First-principles data

1. monoclinic (P21/c) Hf0.5Zr0.5O2 with N on 3.12% of the anion sites and compensating vacancies on 1.56% of the O sites, clamped to the polar phase's (001) plane at -2% biaxial strain, in its own lowest orientation, one quasi-random Hf16Zr16O61N2 cell: r2SCAN+rVV10 effective coordination number of N 3.8, mean bond length of N 2.118 Å
2. rocksalt-structured AlN with 8.33% of its cation sites taken by Li and 16.7% by Si, stress-free, one quasi-random Al36Si8Li4N48 cell: r2SCAN+rVV10 effective coordination number of N 5.7, mean bond length of N 1.993 Å
3. layered hexagonal (held flat) GaN with Zn on 8.33% of the cation sites and Zr on 8.33% of the cation sites, clamped to the wurtzite phase's (0001) plane at -2% biaxial strain, one quasi-random Ga40Zn4Zr4N48 cell: r2SCAN+rVV10 effective coordination number of N 3.1, mean bond length of N 1.843 Å
4. Li-Si codoped zincblende GaN with 2.08% and 4.17% of the cations replaced, respectively, stress-free, one quasi-random Ga45Si2LiN48 cell: r2SCAN+rVV10 effective coordination number of N 3.9, mean bond length of N 1.932 Å
5. rocksalt-structured AlN with 25% of its cation sites taken by Zn and 25% by Ge, stress-free, one quasi-random Al24Zn12Ge12N48 cell: r2SCAN+rVV10 effective coordination number of N 5.7, mean bond length of N 2.055 Å
6. rock salt GaN with Be on 16.7% of the cation sites and Ge on 16.7% of the cation sites, stress-free, one quasi-random Ga32Be8Ge8N48 cell: r2SCAN+rVV10 effective coordination number of N 4.6, mean bond length of N 1.992 Å
7. layered hexagonal (held flat) AlN with Ca on 16.7% of the cation sites and Zr on 16.7% of the cation sites, clamped to the wurtzite phase's (0001) plane at 0% biaxial strain, one quasi-random Al32Ca8Zr8N48 cell: r2SCAN+rVV10 effective coordination number of N 3.2, mean bond length of N 1.904 Å
8. layered hexagonal GaN co-doped with 8.33 cat% Zn and 8.33 cat% Ti, held flat, clamped to the wurtzite phase's (0001) plane at 0% biaxial strain, one quasi-random Ga40Zn4Ti4N48 cell: r2SCAN+rVV10 effective coordination number of N 3.1, mean bond length of N 1.861 Å
9. rocksalt-structured AlN with 16.7% of its cation sites taken by Be and 16.7% by Ge, stress-free, one quasi-random Al32Be8Ge8N48 cell: r2SCAN+rVV10 effective coordination number of N 5.4, mean bond length of N 1.979 Å
10. layered hexagonal AlN co-doped with 2.08 cat% Li and 4.17 cat% Ti, held flat, stress-free, one quasi-random Al45Ti2LiN48 cell: r2SCAN+rVV10 effective coordination number of N 4.7, mean bond length of N 1.948 Å
11. rocksalt-structured AlN with 8.33% of its cation sites taken by Sr and 8.33% by Ti, stress-free, one quasi-random Al40Sr4Ti4N48 cell: r2SCAN+rVV10 effective coordination number of N 5.3, mean bond length of N 2.045 Å
12. layered hexagonal GaN co-doped with 16.7 cat% Be and 16.7 cat% Hf, held flat, stress-free, one quasi-random Ga32Be8Hf8N48 cell: r2SCAN+rVV10 effective coordination number of N 3.3, mean bond length of N 1.917 Å